DFT results

Ni-terminated (100) surface of δ-phase Ni2Si with adsorbed O atoms (lattice axes b < a < c), surface cell area 1.05 nm² | rev-vdW-DF2 (remark: the surface itself rearranges) | φ (coverage 7.6 nm⁻²) 6.02 eV | adsorbate Bader charge, averaged over the adlayer, at 7.6 adsorbates/nm² -1.31 e | φ (coverage 9.6 nm⁻²) 6.27 eV | adsorbate Bader charge, averaged over the adlayer, at 9.6 adsorbates/nm² -1.35 e
C2H5/RhAl(110), Al/Rh-terminated surface, surface cell area 1.01 nm² | rev-vdW-DF2 | φ (coverage 1.0 nm⁻²) 4.83 eV | adsorbate Bader charge, averaged over the adlayer, at 1.0 adsorbates/nm² -0.20 e | φ (coverage 3.0 nm⁻²) 4.62 eV | adsorbate Bader charge, averaged over the adlayer, at 3.0 adsorbates/nm² -0.21 e | φ (coverage 4.0 nm⁻²) 4.43 eV | adsorbate Bader charge, averaged over the adlayer, at 4.0 adsorbates/nm² -0.21 e